Within DFT (r2SCAN), a (105)-oriented surface of HfO<sub>10</sub>Sn<sub>4</sub> [Pmma, orthorhombic] is found to have a γ<sub>surf</sub> of 1.5 J/m². Within DFT (r2SCAN), a (010)-oriented surface of O<sub>7</sub>TiV<sub>2</sub> [C2/c, monoclinic] is found to have a γ<sub>surf</sub> of 0.3 J/m². The (130) surface of Sr3NTe [Cmcm] was studied in DFT (r2SCAN), where its γ<sub>surf</sub> equals 0.4 J/m². Within DFT (r2SCAN), a (122)-oriented surface of Mo<sub>4</sub>NiPt<sub>3</sub> [Pmmn, orthorhombic] is found to have a γ<sub>surf</sub> of 2.7 J/m². Within DFT (r2SCAN), a (331)-oriented surface of AlFeIr<sub>2</sub> [Fm-3m, cubic] is found to have a γ<sub>surf</sub> of 2.5 J/m². The (10-11) surface of LaMg3Sb3 [R-3] was studied in r2SCAN+rVV10, where its γ<sub>surf</sub> equals 0.7 J/m². Within r2SCAN+rVV10, the (100) surface of TlAsS3 [Immm] is found to have a γ<sub>surf</sub> of 0.3 J/m². A (111)-oriented surface of half-Heusler RuSbZr was studied in DFT (r2SCAN), where its γ<sub>surf</sub> equals 1.4 J/m². A (010)-oriented surface of Cu<sub>2</sub>Ni<sub>13</sub>V<sub>3</sub> [Cmmm, orthorhombic] was studied in DFT (r2SCAN), where its γ<sub>surf</sub> equals 2.1 J/m². A (10-13)-oriented surface of AuBaSb [P6<sub>3</sub>/mmc, hexagonal] was studied in DFT (r2SCAN), where its γ<sub>surf</sub> equals 0.7 J/m². Within DFT (r2SCAN), the (010) surface of TaNb [Cmmm] is found to have a γ<sub>surf</sub> of 2.6 J/m². Within r2SCAN+rVV10, the (001) surface of Li4Ca3Ge2N6 [C2/m] is found to have a γ<sub>surf</sub> of 1.1 J/m². The (0001) surface of Ti3O [P63/mmc] was studied in DFT (r2SCAN), where its γ<sub>surf</sub> equals 1.7 J/m². Within DFT (r2SCAN), a (0001)-oriented surface of Ag<sub>2</sub>As<sub>3</sub>CaGeSi<sub>6</sub>Y<sub>7</sub> [R3m, rhombohedral] is found to have a γ<sub>surf</sub> of 1.4 J/m². Within DFT (r2SCAN), the (100) surface of Sr3PbN [Pm-3m] is found to have a γ<sub>surf</sub> of 0.6 J/m². Within r2SCAN+rVV10, the (001) surface of YCdAsSe [C2/m] is found to have a γ<sub>surf</sub> of 0.7 J/m². A (102)-oriented surface of BiInSn<sub>2</sub> [Pmmn, orthorhombic] was studied in r2SCAN+rVV10, where its γ<sub>surf</sub> equals 0.5 J/m². Within r2SCAN+rVV10, a (01-18)-oriented surface of Cu<sub>3</sub>La [R-3m, rhombohedral] is found to have a γ<sub>surf</sub> of 1.4 J/m². Within DFT (r2SCAN), a (110)-oriented surface of AgPt<sub>4</sub>Sn<sub>5</sub> [Cmcm, orthorhombic] is found to have a γ<sub>surf</sub> of 1.0 J/m². Within DFT (r2SCAN), a (11-26)-oriented surface of Rh<sub>3</sub>Y [R-3m, rhombohedral] is found to have a γ<sub>surf</sub> of 2.0 J/m². Within DFT (r2SCAN), the (01-15) surface of Al2Ti5N3 [R-3m] is found to have a γ<sub>surf</sub> of 2.0 J/m². Within DFT (r2SCAN), a (10-11)-oriented surface of GePt<sub>2</sub> [P6<sub>3</sub>/mmc, hexagonal] (remark: perhaps lowered by a distortion) is found to have a γ<sub>surf</sub> of 1.2 J/m². The (10-14) surface of KYTe2 [R-3m] was studied in DFT (r2SCAN), where its γ<sub>surf</sub> equals 0.3 J/m². A (11-24)-oriented surface of OTi<sub>6</sub> [P-31c, trigonal] was studied in DFT (r2SCAN), where its γ<sub>surf</sub> equals 2.3 J/m². Within r2SCAN+rVV10, a (110)-oriented surface of CaHf<sub>2</sub>O<sub>6</sub>Sr [P4<sub>2</sub>mc, tetragonal] (remark: perhaps lowered by a distortion) is found to have a γ<sub>surf</sub> of 2.5 J/m². Within r2SCAN+rVV10, the (011) surface of NiIrSi2 [Pmn21] (no spin) is found to have a γ<sub>surf</sub> of 2.5 J/m². Within r2SCAN+U+rVV10, the (01-11) surface of Ni(NO3)2 [P3221] is found to have a γ<sub>surf</sub> of 0.2 J/m². Within r2SCAN+rVV10, a (10-2)-oriented surface of As<sub>4</sub>C<sub>12</sub>CuF<sub>31</sub>N<sub>12</sub> [P1, triclinic] (remark: perhaps lowered by a distortion) is found to have a γ<sub>surf</sub> of 0.1 J/m². A (001)-oriented surface of Cd<sub>6</sub>In<sub>3</sub>Li<sub>3</sub>Se<sub>8</sub>Te<sub>4</sub> [P-4, tetragonal] was studied in r2SCAN+rVV10, where its γ<sub>surf</sub> equals 0.6 J/m². A (001)-oriented surface of AlO<sub>3</sub>Tm [Pnma, orthorhombic] was studied in DFT (r2SCAN), where its γ<sub>surf</sub> equals 1.9 J/m². A (110)-oriented surface of In<sub>4</sub>Nb [Im-3m, cubic] was studied in DFT (r2SCAN), where its γ<sub>surf</sub> equals 0.8 J/m². A (110)-oriented surface of GePd<sub>2</sub>Si [Pmc2<sub>1</sub>, orthorhombic] was studied in DFT (r2SCAN), where its γ<sub>surf</sub> equals 1.1 J/m².